We ran r2SCAN+rVV10 on the band of the skeletal bend at N bonded to two C and Hf (mixed with the skeletal bend at Hf bonded to three N and two O; bend of OH bonded to Hf and Si; the 3rd highest in wavenumber of 3 such; one mode per cell) at the reacting site after the step O-H* + Hf(NEt2)4 → O-Hf(NEt2)3* + HNEt2 on OH-terminated α-cristobalite SiO₂(101) with 4.9 single Si-OH groups per nm² (1.6 nm² supercell) (remark: such values missed their lab check in r2SCAN+rVV10; the product may have lower forms) and found that its harmonic vibrational frequency is 401 1/cm.